compound & symmetry & system & theory & remark & result \\
\hline
ordered GeSe0.5Te0.5 & R3m, #160 & free-standing 2D crystal, 1L & LDA+SOC & doubtful & electron affinity (EA) 3.72 eV \\
NaPdTl2F6 (100) surface & I4/mmm, #139 & slab thickness = 5.9 Å & PBEsol & - & DOS within ~0.2 eV of EF 0.508 states/eV per atom \\
GaB4P5 & R3m & - & r2SCAN & - & a-axis length 3.322 Å; c-axis length 41.42 Å \\
Cr3B2 & P4/mbm & (101) surface, 8.9 Å film & r2SCAN & doubtful: it includes the strain energy of another functional's geometry & γ_surf 3.82 J m⁻² \\
K4HClBr2 & P2/m, #10 & - & PBEsol & doubtful & CBM effective mass 0.83 m_0 \\
Fe4CoAl (110) surface & P4/mmm, #123 & slab thickness = 7.9 Å & EAM (force field) & - & γ_surf 1.57 J m⁻² \\
PtSnMoS6 & P312, #149 & - & r²SCAN+rVV10 & - & calculated band-gap energy 0.27 eV \\
Zr3NbC2N2 & R-3m, #166 & - & MACE-MPA-0 (machine-learned potential) & - & average volume per atom 12.2 Å^3/atom \\